- CaSc2In3 in P4/mmm, substitutional La impurity at the Ca site, 1 of 4 replaced: BEEF-vdW (remark: doubtful: it includes the strain energy of another functional's geometry) substitution energy E_sub -0.23 eV
- AlB2-type MoB2, substitutional Y impurity at the Mo site, 1 of 8 replaced: DFT-r2SCAN substitution energy E_sub -1.45 eV